Simulation summary

Formula, Space group, Case, Theory, Remark, Formation energy [eV]
PtSe2Br2, -, "neutral Se vacancy in a sheet, 20-atom cell, from the pure elements", PBEsol, -, 2.06
rhombohedral RuK₄N₆O₁₂, R-3, "neutral point defect Ruᵢ, 46-atom supercell, referenced to the pure elements", AM05, doubtful: it includes the strain energy of another functional's geometry, 2.19
monoclinic Ag₅Pt₇, P2/m, "neutral point defect Pt_Ag (next to 8 Ag and 4 Pt), supercell of 24 atoms, under platinum-rich conditions", r2SCAN-L, doubtful: it includes the strain energy of another functional's geometry, 0.10
Ca2Ag5Zn2, P4/mmm, "neutral Ag vacancy (next to 2 Zn), 36-atom cell, from the pure elements", WC, doubtful: it includes the strain energy of another functional's geometry, 0.84
orthorhombic CoHf₃, Cmcm, "neutral point defect V_Hf (15-fold site), supercell of 24 atoms, under cobalt-rich conditions", LDA, doubtful: it includes the strain energy of another functional's geometry, 3.13
monoclinic Bi₂Sr₂O₂Te₃, C2/m, "neutral point defect Heᵢ, 27-atom supercell, referenced to the pure elements", PBEsol, -, 0.75
orthorhombic W₄VSi₁₀, Fmmm, "neutral point defect Vac_Si (next to 5 Si, 1 V and 4 W), 45-atom supercell, referenced to the pure elements", r2SCAN+rVV10+SOC, doubtful: it includes the strain energy of another functional's geometry, 2.91
KLuO2, R-3m, "neutral Lu vacancy, 28-atom cell, from the pure elements", r²SCAN, -, 13.20
rhombohedral Fe₉W₂Sc, R-3m, "neutral point defect V_W, 36-atom supercell, referenced to the pure elements", PBEsol, -, 3.41
Y8BiTe4Se3, R-3m, "neutral Te-on-Se antisite, 32-atom cell, from the pure elements", r²SCAN, -, 0.95
tetragonal Mg₄BaGe₃, P4/mmm, "neutral point defect Baᵢ, 32-atom supercell, referenced to the pure elements", HSE06, doubtful: it includes the strain energy of another functional's geometry, 2.34
orthorhombic InAu₅Pd₆, Immm, "neutral point defect V_Pd (next to 7 Au, 1 In and 4 Pd), 36-atom supercell, referenced to the pure elements", SevenNet-0 (machine-learned potential), -, 0.76
Hf2ZrNbN4, Pmm2, "neutral N vacancy (site 4 of 4), 32-atom cell, from the pure elements", MS1, doubtful: it includes the strain energy of another functional's geometry, 3.37
triclinic Al₂GaPSb₂, P1, "neutral point defect P_Sb (site 2 of 4), 24-atom supercell, referenced to the pure elements", PBEsol, -, -0.79
Ge5Si2C9, Pm, "neutral Ge interstitial, 32-atom cell, from the pure elements", optB86b-vdW, doubtful: it includes the strain energy of another functional's geometry, 3.60
tetragonal Ni₃CuY₂Ge₄, P-4m2, "neutral point defect V_Ge (site 1 of 3), 30-atom supercell, referenced to the pure elements", r²SCAN, -, 1.68
monoclinic Ga₂B₅N₆As, Cm, "neutral point defect V_B (site 3 of 5), 42-atom supercell, referenced to the pure elements", PET-OMAD-S+D3(BJ) (machine-learned potential), -, 3.59
tetragonal LaBa₈, I4/mmm, "neutral point defect V_Ba (next to 10 Ba and 2 La), supercell of 27 atoms, under lanthanum-rich conditions", PBEsol, -, 1.30
trigonal Pt₂YSrP₂, P-3m1, "neutral point defect V_Y, 24-atom supercell, referenced to the pure elements", r²SCAN, -, 5.47
monoclinic Ga₃In₄Sb₇, Cm, "neutral point defect Sb_Ga (site 1 of 3), 42-atom supercell, referenced to the pure elements", SOGGA, doubtful: it includes the strain energy of another functional's geometry, 1.11
CaGa2SiN4, I-42m, "neutral N interstitial, 32-atom cell, from the pure elements", LDA, doubtful: it includes the strain energy of another functional's geometry, 2.97
trigonal Al₂W₃Zr₃C₄, P3m1, "neutral point defect W_Zr (site 3 of 3), 48-atom supercell, referenced to the pure elements", PET-MAD-S 1.6 (machine-learned potential), -, 3.01
monoclinic ordered CdS₀.₄Se₀.₆, Cm, "neutral point defect V_S (site 2 of 2), 30-atom supercell, referenced to the pure elements", LDA, -, 2.83
NiCuAl3, R3m, "neutral Al vacancy (next to 6 Al, 3 Cu and 3 Ni), 35-atom cell, from the pure elements", PET-OMat-S (machine-learned potential), -, 1.55